Computed values

When Cu3Sn (100) (Pmmn) (thickness t = 8.7 Å) is calculated with revPBE, the density of states within about 0.2 eV of the Fermi level is 0.312 states/eV per atom. When rutile GeO2 (001) (P42/mnm) (thickness t = 4.3 Å) is calculated with PBE0@PBE, the electron affinity is 5.67 eV. We ran HSE06 on ScInN2 (11-20) (R-3m) (thickness t = 9.9 Å) and found that its theoretical smallest direct gap is 1.302 eV. When the point defect Ga_Si (next to 4 Ge, 3 Nb, 1 Si and 2 W) in NbWGeSi3 (Pm) (1/12 substitution) is calculated with r²SCAN, the density of states within about 0.4 eV of the Fermi level is 0.262 states/eV per atom. We ran PBEsol on HfCoNiSi2 (100) (I-4m2) (thickness t = 5.5 Å) and found that its work function is 4.66 eV. When the point defect Pb_Al (next to 4 As) in InAl2As2Sb (Imm2) (1/10 substitution) is calculated with LDA (remark: doubtful), the net spin moment of the cell is 0.000 μB and the largest spin moment on one atom is 0.000 μB. When HgSnNP (11-20) (P3m1) (thickness t = 3.9 Å) is calculated with PBE, the mean distance to the nearest neighbour is 2.127 Å, the distance between the film's outermost nuclei is 2.800 Å and the shortest distance between two atoms is 1.965 Å. When the point defect Sn_Ti (site 1 of 2) in Ti2HfCN2 (Imm2) (1/10 substitution) is calculated with PBEsol, the substitution energy is 6.04 eV. When KCu4S3 (P4/mmm) is calculated with r²SCAN, the lattice constant a is 3.853 Å and the lattice constant c is 9.312 Å. Experiment gives KCu4S3 (P4/mmm) a = 3.899, c = 9.262 Å (KCu4S3 type). We ran PBE on the (100) surface of GaAl5 (C2/m) (18.1 Å film) and found that its work function is 4.42 eV. We ran r²SCAN on the (010) surface of InGa2As3 (Imm2) (12.5 Å film) and found that its ionization energy is 5.14 eV. When LiZrNbCu (010) (Pmm2) (thickness t = 10.9 Å) is calculated with PBE, the work function is 3.89 eV. When a neutral Ni-on-Fe antisite in FeNi2O4 (I41/amd) (28-atom cell) is calculated with PBE (remark: doubtful), the largest spin moment on one atom is 3.435 μB. We ran r²SCAN on a neutral N vacancy (site 5 of 7) in Hf7ZrCN7 (P1) (32-atom cell) and found that its density of states within about 0.4 eV of the Fermi level is 0.260 states/eV per atom. We ran PBEsol on CsI (110) (Fm-3m) (thickness t = 8.1 Å) and found that its mean distance to the nearest neighbour is 3.765 Å, its distance between the film's outermost nuclei is 5.294 Å and its shortest distance between two atoms is 3.746 Å. When AuZnP3 (C2/m) is calculated with PET-OMAD-S (machine-learned potential), the formation energy is -0.05 eV/atom. When SnGe2SeTe2 (11-20) (P3m1) (thickness t = 6.3 Å) is calculated with PBE, the surface energy is 0.31 J/m2. When a (10-10)-oriented film of CaMg2 (thickness ~11 Å, Sr replacing the outermost Ca atoms) is calculated with PBEsol (remark: doubtful), the density of states within about 0.2 eV of the Fermi level is 0.841 states/eV per atom. We ran PBEsol on a neutral B vacancy (3-fold site) in B2NP (P3m1) (36-atom cell, from the pure elements) (remark: doubtful) and found that its formation energy is 0.19 eV. We ran LDA on the (0001) surface of α-quartz SiO2 (P3221) (5.5 Å film) and found that its electron affinity is 5.19 eV. In the lab, SiO2 (phase not stated) shows an electron affinity of 0.9 eV. We ran PBEsol on Si12ON15 (Pm) (remark: doubtful) and found that its largest spin moment on one atom is 0.005 μB. When V3W (Fm-3m) is calculated with PET-OMat-S (machine-learned potential), the volume is 14.1 Å³/atom. We ran PBE+D3(BJ) on Hf3ZrSe2S2Te4 (Cm) and found that its mean distance from Se to its 3 nearest neighbours is 2.672 Å and its mean distance from S to its 3 nearest neighbours is 2.540 Å. We ran PBE on the point defect O_i (q = 0) in Cu (supercell of 27 atoms) and found that its density of states within about 0.4 eV of the Fermi level is 0.284 states/eV per atom.